Computed values

RhH(PF3)4 adsorbed on CO-precovered Rh(111) with 5.7 CO per nm², 1.57 nm² cell | rev-vdW-DF2 | d_min(Rh_ads-Rh_surf) 2.85 Å | d_min(P–Rh), adsorbate P to surface Rh 2.30 Å | d_min(F–Rh), adsorbate F to surface Rh 2.38 Å | d_min(H–Rh), adsorbate H to surface Rh 1.77 Å | maximum Rh-P bond length within the adsorbate 2.42 Å | maximum F-P bond length within the adsorbate 1.67 Å
reaction Ru(acac)2(CO)2* → Ru(acac)(CO)2* + acac* on Ru(10-11), acac: acetylacetonate | r2SCAN+rVV10//rev-vdW-DF2 (remark: the same calculation in rev-vdW-DF2 missed its lab check) | reaction barrier measured from the adsorbed reactant 0.25 eV | transition-state energy referenced to the vapor-phase reactant -5.24 eV
isolated tantalum adatom on the (110) surface of tungsten subjected to 1.5% tensile biaxial strain | r2SCAN+rVV10 (remark: this method missed its lab check on metal adatoms) | E_ads (vs. isolated atom, negative = bound) -7.557 eV
amorphous In-Ga oxide (In:Ga = 1:5), Ga atom (bonded to 5 O; to 4 O without the defect; 3.07 Å from the defect) at interstitial H (charge +1; as a hydroxyl; nearest metals Ga at 2.4 Å, Ga at 2.5 Å, Ga at 2.6 Å, Ga at 2.8 Å and Ga at 3.1 Å) | r2SCAN (remark: not checked against measurements; a learned potential made the glass; includes a lasting rearrangement of the glass; without the cell's charged background, about 0.2 eV higher per unit of positive charge; with the core hole its sign may differ) | Ga 1s binding energy shift without final-state effects, relative to the Ga average in the defect-free film 0.21 eV | initial-state Ga 1s core-level binding energy shift relative to the same atom in the defect-free structure -0.07 eV
oxidation of the Ge–Si bond in the SiGe cluster model GeH2F-SiH3 by HO2⁻ in water, 3 further explicit waters, etchant at 1 mol/L, multistep oxidation | ωB97M-V/C-PCM//B3LYP-D4 (remark: this method missed its lab check; no saddle was found, so a constrained structure stands in for it; in ωB97M-V/SMD it lies below a neighboring minimum, so is no barrier from that side) | Gibbs energy of activation Δ‡G for TS1 measured from the isolated reactants (formation of the Ge-O bond, 25 °C) 10.2 kJ mol⁻¹
amorphous Ga-Zn oxide (Ga:Zn = 1:5), O atom (bonded to 1 Ga and 3 Zn; 3.23 Å from the defect) at an O vacancy holding two H (charge 0; as two H on metals; the missing O was bonded to 1 Ga and 3 Zn; nearest metals Ga at 1.6 Å, Zn at 2.1 Å, Zn at 2.2 Å, Zn at 3.0 Å and Zn at 3.5 Å) | r2SCAN (remark: such values missed their lab check; a learned potential made the glass; includes a lasting rearrangement of the glass) | NQCC C_Q for ¹⁷O 1.57 MHz | asymmetry ηQ of the quadrupole coupling tensor 0.51
α-cristobalite SiO2(101) surface with 4.9 single silanol groups per nm², band of the Si-O stretch of OH bonded to Si (mixed with the motion of the slab's own bonds; the higher in wavenumber of 2 such; 3 modes per cell) at the reacting site before the step O-Hf(C5H5)2Cl* + H2O → O-Hf(C5H5)2(OH)* + HCl (earlier: HfCp2Cl2 binds at O-H and loses Cl as HCl), 1.6 nm² cell | PBEsol (remark: not checked against measurements) | integrated IR absorption intensity per cell, polarised along the surface normal 90 km/mol
amorphous mixed oxide of indium, gallium and zinc in the atomic proportions 3:1:2, H atom (neighbours Zn at 1.66 Å (which has 3 O), In at 1.88 Å (5 O); nearest O at 2.83 and 2.86 Å) at an O vacancy holding two H (charge 0; as two H on metals; the missing O was bonded to 1 In and 2 Zn; nearest metals Zn at 2.0 Å, In at 2.0 Å, Zn at 2.3 Å, In at 3.2 Å and Ga at 3.5 Å) | HSE06 on r2SCAN geometries (remark: such values missed their lab check, which had only other elements; a learned potential made the glass) | ²H QCC (C_Q) 0.064 MHz | asymmetry ηQ of the quadrupole coupling tensor 0.38
amorphous gallium zinc oxide with an atomic Ga:Zn ratio of 5:1, O atom (bonded to 2 Ga and 1 Zn; 3.19 Å from the defect) at an O vacancy with one H 2.9 Å away (charge -1; as H on metal; the missing O was bonded to 3 Ga; the metals nearest to the vacant site are Ga at 1.5 Å, Ga at 1.6 Å, Ga at 2.1 Å, Ga at 3.1 Å and Ga at 3.5 Å) | r2SCAN (remark: not checked against measurements; a learned potential made the glass; metals trap two of the electrons; without the cell's charged background, about 0.2 eV higher per unit of positive charge; with the core hole its sign may differ) | O 1s binding energy shift without final-state effects, relative to the O average in the defect-free film -0.20 eV | initial-state O 1s core-level binding energy shift relative to the same atom in the defect-free structure -0.10 eV
otherwise hydrogen-terminated Si(001)-2×1 surface, reaction F* + H* → HF(g) (recombinative desorption) at facing atoms of two dimer rows (Si-F and Si-H), 2.36 nm² cell | HSE06-D3(BJ)//r2SCAN+rVV10 (remark: r2SCAN+rVV10 missed its lab check on barriers) | activation energy 3.28 eV | E(TS) − E(adsorbed products) 0.09 eV | overall barrier for reaction and desorption, taken as the largest uphill energy difference from any earlier to any later state 3.28 eV
Al(N(CH3)2)3 + CH3SH → Al(N(CH3)2)2(CH3S) + HN(CH3)2 (gas phase) | PBE0-D3(BJ)//ωB97X-D3(BJ) (remark: the same calculation in ωB97M-V missed its lab check on activation energies; the saddle lies below the separated products) | ΔH‡ (298 K, singlet path, vs. separated reactants) -32.1 kJ mol⁻¹
hexagonal La2O3 (space group P-3m1), vanadium (V, which isn't a vacancy) on La's site, net spin 1 μB at charge +1 and 2 μB at charge 0 | r2SCAN + one-dimensional multiphonon theory with HSE06 coupling (remark: the host also self-traps holes; from an extrapolated curve; such values missed their lab check badly, and real capture can be far faster) | direct multiphonon hole capture cross-section at 300 K, charge state 0 1.7e-19 cm²
amorphous mixed oxide of indium, gallium and zinc in the atomic proportions 1:3:2, Ga atom (bonded to 5 O; 2.51 Å from the defect) at interstitial H (charge +1; as a hydroxyl; nearest metals Ga at 2.5 Å, Ga at 2.5 Å, Ga at 3.3 Å, Zn at 3.4 Å and Ga at 3.5 Å) | r2SCAN (remark: such values missed their lab check; a learned potential made the glass; the sign means little, as η is near 1) | quadrupole interaction constant C_Q of the ⁷¹Ga nucleus 7.5 MHz | asymmetry ηQ of the quadrupole coupling tensor 0.91
AlN (space group F-43m), Sb on N's site at the intrinsic stacking fault on (111), charge 0 | PBEsol on rescaled r2SCAN geometries (VASP) (remark: not checked against measurements) | E_seg at the site nearest the fault plane, negative for binding 0.321 eV | E_seg at the most stable site near the fault, negative for binding -0.137 eV
in-diffusion of Cl at Si/Ti-terminated C54-TiSi2(131), axes a < b < c, 1.4 Cl atoms/nm², from its most stable site on the surface to that 2.15 to 4.3 Å deep | BEEF-vdW on rescaled rev-vdW-DF2 geometries (remark: not checked against measurements; the saddle leads to a state with a displaced host atom) | ZPE-uncorrected overall barrier 6.90 eV
monoclinic hafnium dioxide (space group P21/c), H interstitial defect adjacent to a Ta substitutional on Hf, charge -1, spin 1/2, about C1 symmetry, nucleus: O with 2 Hf at 2.01 to 2.09 Å, 1 Ta at 2.09 Å and 1 H at 2.14 Å, 2.09 Å from the atom with the most spin | HSE06 | smallest-magnitude principal value of the ¹⁷O hyperfine tensor -5.46 MHz | intermediate-magnitude principal value of the ¹⁷O hyperfine tensor 5.97 MHz | largest-magnitude principal value of the ¹⁷O hyperfine tensor 7.99 MHz | core contribution to the ¹⁷O Fermi contact term 1.53 MHz
amorphous indium zinc oxide with an atomic In:Zn ratio of 1:3, O atom (bonded to 1 In and 3 Zn; 3.57 Å from the defect) at interstitial H (charge -1; as a hydroxyl; nearest metals Zn at 2.4 Å, Zn at 2.9 Å, In at 2.9 Å, Zn at 2.9 Å and In at 3.0 Å) | HSE06 on r2SCAN geometries (remark: such values missed their lab check; a learned potential made the glass; it may ionize in a larger cell; metals trap two of the electrons, and in HSE06 such forms are almost never as stable as charge +1; includes a lasting rearrangement of the glass) | NQCC C_Q for ¹⁷O -1.81 MHz
surface reaction Si2Cl6* → SiCl2SiCl3* + Cl* on silicon-terminated tetragonal MoSi2(112) precovered with 8.1 CO/nm², 1.24 nm² cell | rev-vdW-DF2 (remark: this method missed its lab check on clean surfaces' barriers; the layer has a lower arrangement that the search missed; the surface itself rearranges; the layer rearranges into a lower form than its reference; may include a further rebuilding of the surface; only an estimate, as no saddle converged; the clean surface's value is doubtful; it binds differently on the clean surface) | transition-state destabilization relative to the clean surface, both energies referenced to the gas (positive = less stable) 1.37 eV
Si0.5Ge0.5(100)-(2×1):F (one F per dimer atom), etch step (*Ge)(*Si)GeF2 + H(g) → (*Si)GeHF2 + *Ge• (H• breaking the Ge-Ge back bond; once the site has reacted with 1 F2), at a site with one Ge that starts bonded to F at 1.72, F at 1.78, Si at 2.40 and Ge at 2.43 Å, whose 2.43 Å bond breaks, 1.22 nm² cell | HSE06-D3(BJ)//r2SCAN+rVV10 (remark: not checked against measurements; one random arrangement of the alloy) | ΔE_rxn from isolated reactants to product -0.97 eV | net energy change from non-interacting reactants to product at the preferred site among those tested -1.20 eV
clean (010)-oriented NiSi surface (Pnma convention, b shorter than a and c), Ti atom (bonded to 4 O, and to 2 Ni of the surface) of intact adsorbed Ti(OMe)4, coverage 0.89 per nm² | r2SCAN ΔSCF on r2SCAN+rVV10 geometries (remark: its lab check passed, but had no case like this; the thin slab distorts; the surface is metastable, as it has a lower form; partly dissociated, with a bond stretched by over 18%; its calibration, in a metal, may not carry over; less sure for a transition metal in a compound) | EB(Ti 2p3/2) (EF = 0, calibrated to one experimental line) 455.47 eV
cubic diamond (carbon), H interstitial defect adjacent to a vacancy, net spin 2 μB at charge -1 and 1 μB at charge -2 | HISS (remark: such values missed their lab check) | PL band width W(0 K) for electron capture by the -1 state 0.26 eV | full width at half maximum of the emission band at 0 K for hole capture at charge -2 0.27 eV
SiO2 on Si(001) (model 2), O atom (bonded to 2 Si at 1.62 Å with an angle of 132°; 3.2 Å from the defect's centre; 4.8 Å into the amorphous SiO2 from the other interface) at interstitial H (charge -1; 3.8 Å into the amorphous SiO2 from the interface) in a stack | HSE06 ΔSCF (remark: atoms' shifts narrowly missed their lab check; one small model of the interface) | O 1s chemical shift relative to the same atom in the absence of the defect -0.51 eV
amorphous indium zinc oxide with an atomic In:Zn ratio of 1:5, O atom (bonded to 1 In and 3 Zn; to 1 In and 4 Zn without the defect; 2.31 Å from the defect) at an O vacancy (charge +2; the missing O was bonded to 4 Zn; nearest metals Zn at 2.0 Å, Zn at 2.1 Å, Zn at 2.3 Å, Zn at 2.5 Å and Zn at 3.3 Å) | r2SCAN (remark: not checked against measurements; a learned potential made the glass; includes a lasting rearrangement of the glass; without the cell's charged background, about 0.2 eV higher per unit of positive charge; with the core hole its sign may differ) | O 1s binding energy shift without final-state effects, relative to the O average in the defect-free film 0.19 eV | initial-state O 1s core-level binding energy shift relative to the same atom in the defect-free structure 0.42 eV
α-aluminium oxide, H interstitial defect adjacent to a F substitutional on O, net spin 1 μB at charge -1 and 0 μB at charge -2, in a metastable form at charge -1 | r2SCAN (remark: one charge is never the lowest (negative U); it has rearranged away from the named sites) | configuration-coordinate difference ΔQ between the q = -1 and q = -2 equilibrium geometries 3.17 amu^½ Å | largest atomic displacement between the -1 and -2 charge states 0.43 Å